Computed values

According to DFT-PBE, Fe2CoNi (Pmm2) (+3.6% shear strain between [001] and [010]) has a net spin moment of 1.74 μB per atom.
At the DFT (LDA) level, ScTiO3 (R3c, rhombohedral) shows a net spin moment of 0.05 μB per atom.
According to DFT-r2SCAN, Co2Fe5 (Fmmm, orthorhombic) (+1.6% biaxial strain in the (001) plane) has a net spin moment of 2.42 μB per atom.
According to DFT-PBE, MnZnTe2 (Pmmm, orthorhombic) (on the lattice of CdMnTe2) has a net spin moment of 0.00 μB per atom.